DFT results

Within PBEsol, the (100) surface of In4RbI5 (space group I4/m, #87) (10.9 Å slab) is found to have an ionization energy of 4.64 eV.
Within PBEsol, the (001) surface of Sn2Se3 (space group Pnma, #62) (7.1 Å slab) is found to have an ionization energy of 5.37 eV.
The (11-20) surface of Zn4CdSeTe4 (space group R3m, #160) (6.4 Å slab) was studied in PBEsol, where its ionization energy equals 5.32 eV.
Within r²SCAN, the (101) surface of Cs2TeI4 (space group I4/mmm, #139) (6.4 Å slab) is found to have an ionization energy of 5.21 eV.
Within r2SCAN+D3(BJ)-ATM, the (001) surface of Bi2CaO4 (space group C2/m, #12) (12.2 Å slab) is found to have an ionization energy of 5.80 eV.
Within HSE06, the (001) surface of NaVF4 (space group P21/c) (3.7 Å film) is found to have an ionization energy of 6.14 eV.
A neutral O vacancy (V_O) (next to 1 Pt and 2 Sn) in a sheet of Pt2SnO6 (27-atom supercell) was studied in HSE06 (remark: doubtful), where its ionization energy equals 7.55 eV.
Within HSE06, the (100) surface of Rh2O3(II)-type Ga2O3 (14.7 Å slab) is found to have an ionization energy of 7.52 eV.
Within HSE06, the (010) surface of BiGa2SbO8 (space group Cmmm, #65) (10.0 Å slab) is found to have an ionization energy of 8.84 eV.
The (100) surface of CdAs2 (space group P2_1/c, #14) (9.6 Å slab) was studied in PBEsol, where its ionization energy equals 4.32 eV.
The (110) surface of RhAsS (space group P2_13, #198) (4.1 Å slab) was studied in HSEsol, where its ionization energy equals 5.60 eV.
Within vdW-DF3-opt2, the (100) surface of BiCaS2Br (space group C2/m, #12) (13.2 Å slab) is found to have an ionization energy of 5.77 eV.